bare monoclinic HfO2(-111), one impact of a neutral 25 eV Xe atom, incident along the normal, on a line that passes 0.80 Å from O 1.2 Å below the top and 1.59 Å from Hf 1.2 Å below the top, slab at 0 K, at the moment of the greatest force on the projectile by PBEsol on r2SCAN geometries (remark: not checked against measurements; one trajectory, not a mean) → potential energy (relative to the slab at rest and the projectile far away) 11.14 eV
Si(100)-(2×1), with one H on each dimer atom, after adding 2.5 HCl per nm², one impact of a neutral 25 eV Ar atom, perpendicular impact, aimed 0.89 Å laterally from a H atom 0.8 Å beneath the top and 0.40 Å from a Si atom 2.1 Å beneath the top, 0 K slab, at the instant of greatest force on the projectile by PBEsol on r2SCAN geometries (remark: not checked against measurements; one trajectory, not a mean) → potential energy (relative to the slab at rest and the projectile far away) 10.96 eV
bare amorphous Al2O3, one impact of a neutral 25 eV Ar atom, incident along the normal, aimed at a point 0.1 Å from the highest atom, which is O, on a line that passes 0.10 Å from O at the top and 1.49 Å from Al 0.5 Å below the top, slab at 0 K, at the moment of the greatest force on the projectile by DFT-r2SCAN (remark: not checked against measurements; one trajectory, not a mean; a learned potential made the glass) → potential energy (relative to the slab at rest and the projectile far away) 9.14 eV
clean Cu(111), one impact of a neutral 25 eV Kr atom, arriving at 90° to the surface plane, directed at a point 0.1 Å from the highest copper atom, line of approach 0.10 Å from top Cu and 1.36 Å from Cu 2.1 Å down from the top, target at 0 K, as the force on the impinging particle reaches its maximum by DFT-r2SCAN (remark: not checked against measurements; one trajectory, not a mean) → potential energy (relative to the slab at rest and the projectile far away) 12.21 eV
β-phase Si<sub>3</sub>N<sub>4</sub>(0001) functionalized with 6.0 OH nm⁻² and 6.0 NH nm⁻², one impact of a neutral 50 eV Ar atom, incident along the normal, aimed at a point 0.1 Å from the highest Si atom, on a line that passes 0.96 Å from O 1.2 Å above the top and 1.84 Å from H 1.1 Å above the top, slab at 0 K, at the moment of the greatest force on the projectile by DFT-r2SCAN (remark: not checked against measurements; one trajectory, not a mean) → potential energy (relative to the slab at rest and the projectile far away) 21.67 eV